r2SCAN with HSE06 band edges predicts that Mo on the Al site in ordered In0.25Al0.75P in P-43m, cubic (chemically ordered alloy) (remark: a further charge may be stable) has a lowest stable charge state q of -1 e.
HSE06 hybrid DFT gives Li on the Al site in ordered In0.125Al0.875N in Cm, monoclinic (alloy with ordered site occupancy, 2a crystallographic site with 4 adjacent nitrogen atoms, 1.91 Å away on average) (remark: a lower state may be missing; a further charge may be stable) a lowest stable charge state q of -2 e.
HSE06 hybrid DFT predicts that Pb on the Ta site in orthorhombic Ta3N5 (8f Wyckoff site, 6 N neighbours, mean distance 2.09 Å) (remark: a charge may not be stable; not checked against measurements) has a lowest stable charge state q of -3 e.
r2SCAN with HSE06 band edges gives an interstitial P atom in ordered Sc0.125Al0.875N in Cm, monoclinic (chemically ordered alloy) (remark: a lower state may be missing; the guest may have taken a host atom's site; a charge may not be stable; a further charge may be stable) a lowest stable charge state q of -3 e.
r2SCAN+rVV10 with HSE06 band edges gives interstitial Pd in wurtzite CdSe in P63mc (remark: a lower state may be missing; a further charge may be stable) a lowest stable charge state q of 0.00 e.
DD-RSH-CAM predicts that Ta on the Cd site in ordered Mg0.75Cd0.25Te in P-43m, cubic (chemically ordered alloy) has a lowest stable charge state q of 0.00 e.
r2SCAN+rVV10 with HSE06 band edges predicts that Bi on the Al site in AlSb in F-43m, cubic has a lowest stable charge state q of 0.00 e.
r2SCAN+rVV10 with HSE06 band edges gives Sc on the Mo site in 2H-MoSe2 in P6_3/mmc, hexagonal (remark: a charge may not be stable; this method missed its lab check) a lowest stable charge state q of -3 e.